Computed values

According to an independent-particle absorption spectrum (r²SCAN+rVV10, shifted to G0W0's gap), GaLiAs<sub>4</sub> (F222) has a theoretical height of the onset of absorption above the band gap of 0.24 eV, a birefringence at 589 nm of 0.740 and a refractive index at 589 nm of 4.05.
According to an independent-particle absorption spectrum (r²SCAN, shifted to HSE06's gap), CuLiK<sub>3</sub>SiAs<sub>3</sub> (P2<sub>1</sub>/m) has a theoretical height of the onset of absorption above the band gap of 0.71 eV, a birefringence at 589 nm of 1.320 and a refractive index at 589 nm of 3.24.
According to an independent-particle absorption spectrum (r²SCAN, shifted to G0W0's gap), Ta<sub>2</sub>O<sub>3</sub>Cl<sub>3</sub> (Pmmm) (gap: G0W0, wavelength: 589, thickness: 500) has a theoretical height of the onset of absorption above the band gap of 0.20 eV, a refractive index at 589 nm of 1.91 and a birefringence at 589 nm of 0.212.
At the an independent-particle absorption spectrum (r²SCAN+rVV10, shifted to HSE06's gap) level, W<sub>2</sub>SiTeSe<sub>5</sub> (P2) shows a theoretical height of the onset of absorption above the band gap of 0.00 eV, a birefringence at 589 nm of 0.905 and a refractive index at 589 nm of 3.34.